{"formula": "interstitial O near the a-Al₂O₃/a-InGa₃Zn₂O₈ interface", "case": "1.6 Å deep in the amorphous InGa₃Zn₂O₈ measured from interface #2, number of bonds: 1 to O for charge +2 e, 2 to Ga and 1 to Zn for charge -2 e", "xc": "HISS", "remark": "one site in one model; a metastable level in HSE06; includes a wider rearrangement of the stack; the same calculation in HSE06 missed its lab check", "Fermi level above the amorphous InGa₃Zn₂O₈ VBM at which charge states -1 and -2 have equal formation energy [eV]": 1.69}
{"formula": "V_O near the a-HfO₂/a-InGa₃Zn₂O₈ interface", "case": "d = 5.0 Å from interface 1 into a-InGa₃Zn₂O₈, first shell 2 Ga / 1 Zn", "xc": "TASK", "remark": "one site in one model; one charge is only metastable; the glass itself may hold the carrier; includes a wider rearrangement of the stack; a lower structure may be missing; the same calculation in HSE06 missed its lab check", "Fermi level above the amorphous InGa₃Zn₂O₈ VBM at which charge states +2 and 0 have equal formation energy [eV]": 2.88}